crystal & space group & case & functional & ΔEf [eV] \\
\hline
ScInAlN3 & P3m1 & neutral N vacancy (next to 3 In and 1 Sc), 48-atom cell, from the pure elements & MACE-MPA-0 (machine-learned potential) & 1.04 \\
Mo₂PtRh & No. 123 & neutral B at an interstitial site (Bᵢ), relative to the pure elements, supercell of 32 atoms & r2SCAN+rVV10+SOC & 0.77 \\